Relaxed structures from a DFT study of these cases:
- a Si dangling bond (backed by three Si) with added CH3 near the interface of HfO2 on Si(001)
- a Si dangling bond (backed by three Si) near the interface of HfO2 on Si(001)

They can include metastable forms and reference structures, such as a clean host or a free molecule. Learned potentials proposed many of the starting structures, and made any amorphous part.

A periodic cell (CH6Hf39O90Si104), relaxed in r2SCAN:
240
Lattice="10.8885 0 0 0 10.8885 0 -0.3885 -0.5417 31.6355" pbc="T T T"
O 1.313 9.316 0.153
O 1.19 4.121 0.266
Si 7.631 8.359 0.367
Si 0.159 10.46 0.399
Si 5.354 10.692 0.42
Si 2.411 3.052 0.522
Si 10.873 5.167 0.649
Si 7.44 3.156 0.72
Si 5.823 4.953 0.713
Si 2.386 8.192 0.673
Si 1.241 1.288 1.664
Si 9.32 9.45 1.678
Si 6.535 1.312 1.829
Si 9.302 3.997 1.908
Si 3.974 4.078 1.917
Si 6.694 6.769 1.884
Si 3.923 9.472 1.864
Si 1.144 6.719 1.965
Si 8.008 -0.051 3.096
Si 10.723 2.57 3.127
Si 2.547 -0.016 3.163
Si 5.275 8.093 3.214
Si 10.622 8.121 3.186
Si 5.214 2.627 3.269
Si 2.585 5.409 3.264
Si 8.047 5.439 3.279
Si 9.353 1.268 4.525
Si 1.186 3.978 4.514
Si 1.151 9.489 4.506
Si 6.66 9.482 4.512
Si 3.872 1.281 4.613
Si 6.624 4.03 4.56
Si 3.909 6.77 4.613
Si 9.379 6.769 4.638
Si 5.285 -0.08 5.903
Si 10.692 -0.075 5.91
Si 8 2.65 5.889
Si 2.519 2.656 5.937
Si 5.264 5.378 5.94
Si 10.75 5.359 5.908
Si 2.509 8.13 5.906
Si 7.98 8.13 5.928
Si 9.363 4.012 7.249
Si 1.158 1.291 7.275
Si 6.635 1.289 7.271
Si 3.893 4.013 7.298
Si 1.192 6.727 7.287
Si 6.628 6.757 7.276
Si 3.903 9.462 7.256
Si 9.344 9.462 7.3
Si 2.543 -0.067 8.604
Si 5.267 2.641 8.64
Si 10.703 2.66 8.63
Si 8.007 5.385 8.596
Si 5.243 8.094 8.626
Si 10.699 8.078 8.643
Si 7.978 -0.07 8.658
Si 2.542 5.373 8.669
Si 3.881 1.274 9.994
Si 9.355 1.306 9.991
Si 1.17 3.996 10.024
Si 6.651 4.037 9.953
Si 3.918 6.733 10.014
Si 9.34 6.71 10.012
Si 1.207 9.445 9.962
Si 6.587 9.448 10.005
Si 10.746 -0.07 11.3
Si 8.006 2.701 11.322
Si 5.284 5.349 11.344
Si 7.921 8.04 11.347
Si 5.216 -0.083 11.374
Si 2.533 2.618 11.382
Si 10.711 5.364 11.392
Si 2.554 8.104 11.352
Si 6.575 1.383 12.616
Si 9.337 9.45 12.559
Si 3.929 3.985 12.701
Si 1.231 6.727 12.713
Si 1.188 1.233 12.76
Si 9.349 4.006 12.77
Si 6.577 6.683 12.782
Si 3.872 9.434 12.787
Si 7.978 -0.005 13.798
Si 10.671 8.112 13.932
Si -0.139 2.629 14.106
Si 5.262 2.652 14.119
Si 2.643 5.366 14.073
Si 2.528 -0.103 14.202
Si 7.946 5.319 14.154
Si 5.19 8.031 14.159
Si 6.681 9.541 15.147
Si 9.245 1.259 15.291
Si 9.413 6.716 15.33
Si 1.323 3.961 15.416
Si 1.105 9.332 15.45
Si 3.968 1.249 15.553
Si 6.583 3.985 15.595
Si 3.879 6.667 15.671
Si 8.127 8.305 16.43
Si 0.215 5.65 16.54
Si 1.832 7.421 16.628
Si 10.333 10.552 16.571
Si 5.576 -0.042 16.742
Si 7.701 2.268 16.764
Si 2.919 2.917 16.862
Si 5.139 5.169 17.107
O 9.185 9.441 17.212
O 6.658 1.083 17.314
O 6.999 7.61 17.332
O 4.023 3.978 17.567
O 10.593 0.394 18.032
H 8.401 2.815 17.952
O -0.196 5.184 18.04
O 5.035 9.888 17.978
O 2.31 2.306 18.243
O 5.721 5.74 18.532
H 0.343 7.598 18.526
C 1.431 7.553 18.453
H 1.748 6.634 18.95
Hf 5.991 8.012 19.015
H 1.809 8.42 18.954
Hf 9.216 10.263 19.332
O 7.711 9.01 19.405
Hf 0.998 1.421 19.465
O 3.965 7.951 19.595
O 1.717 10.363 19.589
Hf 3.735 10.067 19.741
O 10.572 2.849 19.814
O 8.599 6.194 19.845
O 8.086 0.944 19.893
O 4.352 1.126 19.913
Hf 10.105 4.873 19.913
O 5.988 3.062 20.047
Hf 3.948 3.227 20.21
O 10.108 8.791 20.346
O 2.489 4.615 20.463
Hf 6.84 4.997 20.451
O 8.514 3.817 20.645
O 6.522 7.152 20.738
O 5.521 9.81 20.664
O 10.49 0.409 20.8
Hf 6.259 0.982 20.789
O 2.101 2.03 21.059
O 4.823 5.108 21.064
Hf 3.369 6.686 21.156
Hf 8.375 7.889 21.186
Hf 9.231 2.051 21.394
O 0.339 5.334 21.5
Hf 0.879 9.637 21.512
O 1.548 7.706 21.613
O 2.987 10.123 21.667
O 7.672 9.933 21.893
O 7.334 2.002 22.204
O 4.064 2.93 22.236
Hf 1.655 3.873 22.264
O 4.452 7.726 22.347
O 9.146 6.407 22.43
O 6.914 4.981 22.503
O -0.22 2.887 22.572
O 5.262 0.545 22.668
Hf 3.212 0.929 22.767
Hf 5.723 9.187 22.774
O 3.041 5.486 22.93
O 10.23 8.795 22.897
Hf 0.172 6.812 22.994
Hf 5.024 4.577 23.229
O 1.104 -0.171 23.268
O 7.424 8.01 23.253
O 9.248 0.82 23.413
O 2.049 2.334 23.676
Hf 8.651 9.806 23.73
Hf 7.85 6.053 24.028
Hf 0.228 1.544 24.101
Hf 6.805 1.537 24.113
O 0.869 5.094 24.05
O 5.976 3.286 24.414
O 1.656 7.782 24.358
O 6.7 10.403 24.429
O 3.314 -0.178 24.521
O 5.741 6.041 24.517
O 9.949 6.701 24.846
O 4.979 8.651 24.766
Hf 2.627 6.044 24.953
O 3.678 4.295 25.092
O 8.559 4.46 25.226
Hf 1.671 9.625 25.282
O 5.168 1.376 25.631
O 0.28 2.916 25.556
O 8.872 9.66 25.722
O 0.731 0.449 25.801
O 8.016 1.557 25.782
Hf 10.532 4.855 25.775
O 7.666 7.09 25.848
Hf 4.789 10.322 25.922
Hf 5.689 7.305 26.099
Hf 4.408 3.048 26.405
O 3.678 6.879 26.49
O 1.428 5.71 26.553
Hf 9.424 7.814 26.579
O 0.361 8.758 26.737
O 3.061 9.532 26.8
Hf 7.823 3.325 26.868
O 5.967 4.229 26.904
O 6.243 9.239 27.062
Hf 8.027 -0.1 27.331
O 2.534 2.732 27.345
Hf 0.5 1.867 27.372
O 9.799 3.425 27.369
O 9.91 6.035 27.519
O 9.836 0.54 27.88
O 4.509 0.35 27.963
O 7.114 1.733 28.04
Hf 2.37 6.715 28.13
O 6.135 6.766 28.107
O 8.913 8.937 28.226
O 1.451 0.26 28.561
O 3.704 5.321 28.671
Hf -0.054 9.759 28.695
O 4.756 2.983 28.766
O 7.848 4.359 28.756
Hf 3.134 9.969 28.834
Hf 5.883 4.926 28.888
Hf 10.124 4.668 29.027
O 1.651 8.502 29.011
O 0.56 3.017 29.098
O 6.944 -0.418 29.21
Hf 2.539 3.653 29.157
O 1.231 5.408 29.188
O 4.37 8.443 29.222
Hf 6.359 8.505 29.183
Hf 5.654 1.199 29.295
O 7.477 7.342 30.473
O 10.217 10.254 30.523
O 4.419 -0.042 30.644
O 2.796 2.432 30.728
O 5.352 4.865 30.799
H 7.26 2.279 30.873
O 9.785 5.13 30.923
H 2.649 6.975 31.151
O 6.08 9.001 31.563

A periodic cell (CH6Hf39O90Si104), relaxed in HSE06:
240
Lattice="10.8885 0 0 0 10.8885 0 -0.3885 -0.5417 31.6355" pbc="T T T"
O 1.316 9.322 0.184
O 1.18 4.113 0.303
Si 7.629 8.371 0.39
Si 0.162 10.465 0.411
Si 5.358 10.701 0.44
Si 2.406 3.055 0.546
Si 5.826 4.954 0.735
Si 10.87 5.167 0.664
Si 2.384 8.199 0.706
Si 7.436 3.162 0.762
Si 1.237 1.292 1.684
Si 9.321 9.459 1.694
Si 6.531 1.314 1.859
Si 9.3 4.006 1.932
Si 3.972 4.082 1.935
Si 6.689 6.777 1.9
Si 3.923 9.483 1.885
Si 1.137 6.721 1.983
Si 8.008 -0.048 3.114
Si 10.72 2.574 3.142
Si 2.543 -0.01 3.18
Si 5.271 8.098 3.229
Si 10.615 8.126 3.2
Si 5.207 2.631 3.288
Si 2.582 5.412 3.278
Si 8.041 5.447 3.294
Si 9.349 1.274 4.538
Si 1.183 3.981 4.525
Si 1.146 9.492 4.515
Si 6.658 9.485 4.523
Si 3.865 1.286 4.628
Si 6.619 4.035 4.569
Si 3.904 6.775 4.624
Si 9.372 6.776 4.651
Si 5.28 -0.078 5.91
Si 10.688 -0.073 5.917
Si 2.512 2.66 5.947
Si 7.993 2.654 5.896
Si 5.258 5.381 5.947
Si 10.745 5.362 5.913
Si 2.502 8.133 5.912
Si 7.973 8.134 5.938
Si 1.151 1.292 7.279
Si 6.629 1.292 7.274
Si 3.888 4.016 7.302
Si 9.357 4.014 7.251
Si 1.186 6.73 7.29
Si 6.621 6.758 7.28
Si 3.897 9.463 7.258
Si 9.338 9.465 7.304
Si 2.537 -0.067 8.602
Si 5.26 2.642 8.64
Si 10.695 2.661 8.628
Si 8 5.385 8.594
Si 5.235 8.095 8.625
Si 10.692 8.079 8.642
Si 7.971 -0.068 8.657
Si 2.535 5.375 8.668
Si 6.643 4.038 9.949
Si 3.873 1.274 9.989
Si 9.346 1.307 9.987
Si 1.161 3.996 10.018
Si 3.91 6.734 10.01
Si 9.332 6.71 10.007
Si 1.199 9.446 9.957
Si 6.578 9.449 9.999
Si 10.736 -0.071 11.292
Si 7.998 2.701 11.314
Si 5.275 5.348 11.335
Si 7.91 8.039 11.334
Si 2.545 8.104 11.344
Si 5.208 -0.084 11.365
Si 2.522 2.617 11.37
Si 10.702 5.363 11.384
Si 9.324 9.448 12.544
Si 6.567 1.383 12.602
Si 1.179 1.233 12.746
Si 3.918 3.982 12.685
Si 1.221 6.726 12.7
Si 9.341 4.005 12.76
Si 6.569 6.683 12.768
Si 3.863 9.432 12.774
Si 7.968 -0.009 13.781
Si 10.657 8.107 13.913
Si -0.148 2.628 14.09
Si 5.251 2.65 14.098
Si 7.937 5.32 14.138
Si 2.63 5.362 14.053
Si 5.181 8.028 14.14
Si 2.517 -0.104 14.182
Si 6.668 9.539 15.132
Si 9.237 1.253 15.271
Si 9.403 6.716 15.315
Si 1.31 3.963 15.398
Si 1.089 9.332 15.419
Si 3.959 1.247 15.527
Si 6.568 3.986 15.57
Si 3.87 6.659 15.641
Si 8.119 8.308 16.413
Si 0.207 5.654 16.526
Si 1.824 7.419 16.584
Si 10.323 10.548 16.556
Si 5.562 -0.041 16.723
Si 7.686 2.266 16.727
Si 2.908 2.913 16.833
Si 5.124 5.165 17.087
O 9.175 9.442 17.196
O 6.644 1.088 17.276
O 6.995 7.623 17.322
O 4.009 3.974 17.531
H 8.384 2.808 17.917
O 10.594 0.378 18.018
O -0.196 5.2 18.03
O 5.028 9.901 17.969
O 2.292 2.285 18.199
C 1.452 7.566 18.408
O 5.707 5.736 18.508
H 0.366 7.611 18.496
H 1.778 6.652 18.904
H 1.837 8.439 18.893
Hf 5.995 8.008 19.009
Hf 9.219 10.256 19.323
Hf 1.005 1.417 19.45
O 7.719 8.997 19.407
O 3.973 7.959 19.598
O 1.725 10.365 19.586
Hf 3.744 10.071 19.744
O 10.578 2.845 19.806
O 8.09 0.929 19.899
O 4.359 1.13 19.93
Hf 10.112 4.865 19.904
O 8.603 6.18 19.856
O 5.992 3.058 20.068
Hf 3.958 3.23 20.236
O 10.107 8.792 20.347
O 2.503 4.623 20.474
Hf 6.849 4.989 20.465
O 8.524 3.808 20.64
O 6.528 7.138 20.723
O 5.528 9.814 20.664
O 10.498 0.406 20.782
Hf 6.265 0.977 20.8
O 2.111 2.044 21.042
O 4.832 5.104 21.074
Hf 3.377 6.686 21.16
Hf 8.376 7.881 21.183
Hf 9.24 2.044 21.386
O 0.339 5.326 21.497
Hf 0.88 9.633 21.505
O 1.551 7.702 21.61
O 2.984 10.126 21.661
O 7.672 9.918 21.899
O 7.349 1.983 22.216
O 4.061 2.933 22.249
Hf 1.657 3.872 22.265
O 4.46 7.727 22.348
O 9.152 6.411 22.436
O 6.92 4.973 22.512
O -0.213 2.876 22.566
O 5.262 0.543 22.672
Hf 3.21 0.922 22.766
Hf 5.729 9.183 22.78
O 3.048 5.492 22.933
O 10.24 8.793 22.896
Hf 0.175 6.81 22.993
Hf 5.027 4.581 23.238
O 1.117 -0.172 23.263
O 7.429 8.003 23.252
O 9.27 0.803 23.411
O 2.049 2.329 23.666
Hf 8.655 9.799 23.728
Hf 7.859 6.05 24.035
Hf 0.234 1.539 24.097
Hf 6.795 1.532 24.122
O 0.876 5.096 24.051
O 5.954 3.275 24.425
O 1.655 7.78 24.36
O 6.708 10.399 24.423
O 3.325 -0.189 24.519
O 5.76 6.034 24.527
O 9.954 6.69 24.849
O 4.996 8.643 24.776
Hf 2.626 6.046 24.954
O 3.684 4.304 25.09
O 8.567 4.455 25.24
Hf 1.679 9.625 25.28
O 5.17 1.364 25.643
O 0.283 2.909 25.557
O 8.874 9.648 25.722
O 0.745 0.449 25.795
O 8.01 1.551 25.785
Hf 10.539 4.848 25.779
O 7.677 7.085 25.852
Hf 4.794 10.31 25.927
Hf 5.702 7.296 26.11
Hf 4.419 3.05 26.392
O 3.684 6.873 26.491
O 1.436 5.708 26.555
Hf 9.438 7.809 26.578
O 0.364 8.764 26.735
O 3.067 9.532 26.798
Hf 7.839 3.315 26.885
O 5.979 4.207 26.921
O 6.246 9.222 27.069
Hf 8.045 -0.111 27.336
O 2.553 2.727 27.346
Hf 0.518 1.861 27.369
O 9.817 3.425 27.374
O 9.926 6.029 27.522
O 9.854 0.532 27.877
O 4.528 0.327 27.972
O 7.14 1.718 28.054
Hf 2.383 6.698 28.131
O 6.14 6.753 28.121
O 8.935 8.936 28.223
O 1.463 0.25 28.561
O 3.718 5.303 28.674
Hf -0.041 9.755 28.698
O 4.77 2.964 28.783
O 7.858 4.348 28.76
Hf 3.143 9.959 28.829
Hf 5.889 4.907 28.903
Hf 10.144 4.662 29.032
O 1.663 8.489 29
O 0.578 3.011 29.092
O 6.958 -0.434 29.207
Hf 2.554 3.639 29.164
O 1.251 5.393 29.192
O 4.377 8.441 29.235
Hf 6.36 8.496 29.19
Hf 5.672 1.181 29.297
O 7.473 7.358 30.498
O 10.238 10.249 30.531
O 4.442 -0.036 30.659
O 2.785 2.441 30.753
O 5.369 4.843 30.815
H 7.26 2.28 30.918
O 9.802 5.117 30.927
H 2.647 6.983 31.186
O 6.082 9.01 31.595
